{"compound": "amorphous In-Ga oxide (In:Ga = 1:1)", "system": "Ga atom (bonded to 4 O; 3.46 Å from the defect) at an O vacancy holding one H (charge -1; as H on metal; the missing O was bonded to 1 In and 2 Ga; nearest metals Ga at 1.7 Å, In at 2.0 Å, Ga at 3.0 Å, Ga at 3.5 Å and Ga at 3.5 Å)", "method": "HSE06 on r2SCAN geometries", "remark": "such values missed their lab check; a learned potential made the glass; it may ionize in a larger cell; metals trap two of the electrons, and in HSE06 such forms are almost never as stable as charge +1; includes a lasting rearrangement of the glass", "quadrupole coupling C_Q of ⁷¹Ga [MHz]": -22.3}